Simulation summary

Q: What does r2SCAN+rVV10 give for a bilayer of α-In2Se3 (fourfold side up) on α-In2Se3 (fourfold side down) midway between AbBcA BaCcB and AbBcA CbAaC stacking (under -2% biaxial strain, stacking listed bottom to top, anions in uppercase) (remark: not checked against measurements; a layer's own planes slip at some shifts, so it may keep its form only by symmetry)?
A: The relative stacking energy (AbBcA BaCcB set to zero) is 18.98 meV per unit cell and the interlayer spacing d (between the facing atomic planes) is 3.249 Å.

Q: What does rev-vdW-DF2 give for a bilayer of α-In2Se3-type Ga2S3 (fourfold side up) on α-In2Se3-type Ga2S3 (fourfold side down) midway between AbBcA BaCcB and AbBcA CbAaC stacking (site order: bottom to top, uppercase = anion) (remark: not checked against measurements; sensitive to the choice of valence shells)?
A: The relative stacking energy (AbBcA BaCcB set to zero) is 15.69 meV per unit cell and the interlayer spacing d (between the facing atomic planes) is 3.191 Å.

Q: What does HSE06-D3(BJ) on r2SCAN+rVV10 geometries give for a bilayer of α-In2Se3-type In2S3 (fourfold side up) on α-In2Se3-type In2S3 (fourfold side down) midway between AbBcA BaCcB and AbBcA CbAaC stacking (site order: bottom to top, uppercase = anion) (remark: not checked against measurements; a layer's own planes slip at some shifts, so it may keep its form only by symmetry; sensitive to the layer spacing, which this method didn't relax)?
A: The relative stacking energy (AbBcA BaCcB set to zero) is 30.63 meV per unit cell.